{"formula": "BaTeS3", "sg": "Pnma", "xc": "strained cells' levels (r2SCAN, without spin-orbit coupling)", "electron deformation potential [eV]": 1.2}
{"formula": "Cu2InAlTe4", "sg": "I-4", "xc": "r2SCAN+rVV10", "mean atomic volume [A^3/atom]": 28.4}